Simulation summary

| crystal | space group | case | theory | lattice constant a [Å] | lattice constant b [Å] | lattice constant c [Å] | density [g/cm³] | mean distance to the nearest neighbour [Å] | shortest distance from Ge to its first shell of neighbours [Å] |
|---|---|---|---|---|---|---|---|---|---|
| Ge$_2$SiN$_4$ | #11 | +3% (001) biaxial strain | DFT (PBE) | 8.176 | 3.136 | 7.898 | 4.382 | 1.805 | 1.858 |